bixbyite In₂O₃, molybdenum substituting for indium, 24d: 0.28, 0, 0.25 / r2SCAN with HSE06 band edges (remark: further charges may be stable) / PL band width W(300 K) for hole capture by the +2 state 0.59 eV
Au₂O₃ in #43, nitrogen substituting for oxygen, site 16b, x/a = 0.02, y/b = 0.33, z/c = 0.13 / r2SCAN with HSE06 band edges / PL band width W(300 K) for hole capture by the -1 state 0.34 eV